At the one-shot HSE06 on r2SCAN+rVV10 orbitals and geometries level, an unsupported 6-cation-layer ZrO2 (-111) slab cleaved from the monoclinic P21/c phase (2 H2O per face per 44 Å² cell, 1 Sr_Zr and 1 O vacancy, dopants in the central layers) (remark: not checked against measurements) shows a solution energy (taking up rock-salt SrO and giving off monoclinic ZrO2) of 1.451 eV per Sr.
According to one-shot HSE06 on r2SCAN+rVV10 orbitals and geometries, a Pca2_1 Hf0.5Zr0.5O2 (010) slab in vacuum (6 cation layers) (spontaneous polarization along c, alternate-plane Hf/Zr ordering, 2×1 surface cell, unterminated, 1 Sr_Hf and 1 V_O in a 53 Å² cell, dopants in the central cation layers) (remark: not checked against measurements; includes a lasting rearrangement of the host; includes a rearrangement of a face) has a solution energy (taking up rock-salt SrO and giving off monoclinic HfO2) of -0.025 eV per Sr.
At the one-shot HSE06 on r2SCAN+rVV10 orbitals and geometries level, I41/amd TiO2 (anatase) as a freestanding (101) slab 6 cation layers thick (2×1 surface cell, unpassivated surfaces, 1 Sr_Ti and 1 V_O per 39 Å² supercell, dopants in the first (outermost) cation layer) (remark: not checked against measurements; includes a lasting rearrangement of the host) shows a solution energy (taking up rock-salt SrO and giving off rutile TiO2) of 0.063 eV per Sr.